Calculated properties

Within r2SCAN+rVV10, a free-standing wurtzite (P6_3mc) GaN(0001) slab with 6 cation layers (2×2 lateral supercell (A = 35 Å²), F⁻ anions added on the positive polar face and H⁺ cations on the negative one, 3 per face) (remark: not checked against measurements) is found to have an avg. bond length (cation layer no. 1 from the +P surface) of 1.981 Å, an avg. bond length (cation layer no. 2 from the +P surface) of 1.950 Å, an avg. bond length (cation layer no. 3 from the +P surface) of 1.948 Å, an avg. bond length (cation layer no. 4 from the +P surface) of 1.948 Å, an avg. bond length (cation layer no. 5 from the +P surface) of 1.949 Å and an avg. bond length (cation layer no. 6 from the +P surface) of 1.937 Å.

silicon-doped tetragonal-phase HfO₂ (P42/nmc), doping level 6.25% of cation sites (epitaxially strained to the (111) plane of the polar phase at -3% biaxial strain, in its own lowest-energy orientation, single Hf₃₀Si₂O₆₄ SQS) was studied in r2SCAN+rVV10 (remark: the tetragonal cell is distorted, and is tetragonal only on average), where its Z*(Si), mean equals 3.91 e, its Z*(Hf), mean equals 5.13 e and its Z*(O), mean equals -2.53 e.

Within r2SCAN, O at an interstitial site in low-density amorphous InGaZnO₄, ρ = 5.53 g cm⁻³ (charge -1, with O bonded to Ga at 1.92 Å, Zn at 2.04 Å, Zn at 2.05 Å, In at 2.28 Å) (remark: a learned potential made the glass) is found to have an AIM charge q(O) of that atom of -1.22 e.

The reaction O-H* + Hf(MeCp)2Me2 → O-Hf(MeCp)Me2* + MeCpH (Hf(MeCp)2Me2 = dimethylbis(methylcyclopentadienyl)hafnium) on β-Si3N4(0001) with 6.0 OH and 6.0 NH per nm² (1.50 nm² cell) was studied in optB88-vdW//r2SCAN+rVV10 (remark: r2SCAN+rVV10 missed its lab check on barriers; a lower path may exist; the slab has a lower form), where its ETS − EIS, with the adsorbed state as initial state (IS) equals 1.55 eV and its apparent barrier (transition state vs. separated reactants) equals 0.63 eV.

A Ga atom (bonded to 4 O at 1.80 to 1.88 Å) in amorphous InGaZnO_x (In/Ga/Zn molar ratio 2/2/1) (defect-free, melt-quenched sample 8) was studied in r2SCAN (remark: such values missed their lab check; a learned potential made the glass), where its C_Q(⁷¹Ga) equals -16.4 MHz and its electric field gradient asymmetry parameter equals 0.64.

the gas-phase reaction Ir(hfac)(cod) + H2 → IrH(cod) + Hhfac (cod: 1,5-cyclooctadiene, hfac: hexafluoroacetylacetonato) was studied in transition-state theory on r2SCAN-D4//PBE0-D3(BJ) (remark: not checked against measurements; the saddle lies below the separated products; oxidative addition wasn't searched), where its base-10 logarithm of the per-molecule reaction rate in s⁻¹ at 200 °C and p(co-reactant) = 100 Pa equals -12.1, its base-10 logarithm of the per-molecule reaction rate in s⁻¹ at 300 °C and p(co-reactant) = 100 Pa equals -8.0 and its base-10 logarithm of the per-molecule reaction rate in s⁻¹ at 400 °C and p(co-reactant) = 100 Pa equals -5.2.

Within PBEsol, Cu at the Σ13 (31-40)[0001] STGB in hcp Ru (one segregated atom for every 0.83 nm² of boundary) (remark: the same calculation in r2SCAN missed its lab check) is found to have a minimum segregation energy over all sites, relative to a substitutional site in bulk Ru (negative if bound) of -0.78 eV.

Ru_Cu in CuAl₂(001) (θ phase, Al-terminated, site depth 3.5 Å) was studied in r2SCAN+rVV10 on rescaled rev-vdW-DF2 geometries (remark: the same calculation in rev-vdW-DF2 missed its lab check on pure metals), where its E_sub (Ru replacing Cu, solid Ru and Cu as references) equals -0.97 eV.

Within detailed balance with unit sticking on optB88-vdW//rev-vdW-DF2, N₂H₄* on Hf/N-terminated HfN(100) (remark: the same calculation in rev-vdW-DF2 missed its lab check on binding energies; the program warned about an electronic state) is found to have a log10(k_des/s⁻¹) at 200 °C of 2.0, a log10(k_des/s⁻¹) at 300 °C of 4.6 and a log10(k_des/s⁻¹) at 400 °C of 6.4.

An In atom (neighbours O at 2.06, 2.07, 2.13, 2.14 and 2.24 Å; nearest metal In at 3.18 Å; 4.23 Å from the defect) at an O vacancy (charge +1; the missing O was bonded to 2 In and 1 Zn; nearest metals In at 1.5 Å, In at 2.5 Å, Zn at 2.7 Å, Ga at 3.2 Å and In at 3.5 Å) in amorphous InGaZnO_x (In/Ga/Zn molar ratio 3/1/1) was studied in r2SCAN (remark: a learned potential made the glass; this form is never the stable one in HSE06), where its integrated s spin density within the atom's PAW sphere equals 0.001 electrons, its l = 1 projected spin population in the atom's PAW augmentation sphere equals -0.001 electrons and its d contribution to the atomic spin moment inside the PAW sphere equals 0.000 electrons.

Within CCSD(T)//ωB97X-D3(BJ), the TaBr + Br⁻ channel of DEA to gaseous TaBr₂ (remark: not checked against measurements; includes a large, rough spin-orbit shift; a ground state's spin is unsure) is found to have an Eth (thermochemical, 0 K) of 1.11 eV.

an isolated pair of neutral La and Au atoms (lowest electronic state found, relative to the separate atoms) was studied in scalar-relativistic r2SCAN (remark: not checked against measurements), where its interatomic potential energy U(r) at r = 0.9 Å equals 553.0 eV, its interatomic potential energy U(r) at r = 1 Å equals 342.1 eV and its interatomic potential energy U(r) at r = 1.1 Å equals 212.8 eV.

Within rev-vdW-DF2//r2SCAN+rVV10, the reaction In(CH3)2* → InCH3* + CH3* (decomposition of an adsorbed fragment; the group's CH3 moves to a surface Ge atom that is bonded to its site, and its In atom bonds to a surface Ge atom that is two bonds from its site) at neighbouring atoms of two dimers in one row (Ge-In(CH3)2 and Ge-CH3) on otherwise adsorbate-free Ge(001)-(2×1) (cell cross-section 2.56 nm² parallel to the surface) (remark: not checked against measurements; the surface rearranged as it relaxed) is found to have an energy of reaction of -0.81 eV.

Within LAK on r2SCAN geometries, an O atom (bonded to 2 Ga and 2 Zn; 2.81 Å from the defect) at interstitial H (charge -1; as H on metal; nearest metals Ga at 1.6 Å, Zn at 1.9 Å, Zn at 2.6 Å, Ga at 2.7 Å and Ga at 3.1 Å) in amorphous InGaZnO_x (In/Ga/Zn molar ratio 1/3/6) (remark: such values missed their lab check; a learned potential made the glass; usually not the lowest form at this charge) is found to have a ¹⁷O quadrupole coupling C_Q (eQV_zz/h) of 1.29 MHz.

the gas-phase dissociative electron attachment e⁻ + CNMe → CN⁻ + CH3 (parent molecule: methyl isocyanide) was studied in PBE0-D3(BJ)//ωB97X-D3(BJ) (remark: not checked against measurements), where its Eth (thermochemical, 0 K) equals 0.47 eV.

Within r2SCAN+rVV10, Bi single atom on free-standing graphene with a V_C defect whose 3 nearest-neighbour atoms are substituted by N (adsorption geometry, 71-atom sheet under periodic boundary conditions) is found to have a WF, atom side of 3.97 eV.